First-principles data

crystal	symmetry	system	functional	remark	r_min(Rh–As), charge state q = 0 [Å]	off-center displacement of Rh (charge state 0) [Å]	r_min(Rh–As), charge state q = -1 [Å]	off-center displacement of Rh (charge state -1) [Å]
In3AlAs4	P-43m, no. 215	Rh_Al, alloy with an ordered atomic arrangement	r²SCAN+rVV10	this charge state isn't settled	2.40	0.01	2.43	0.01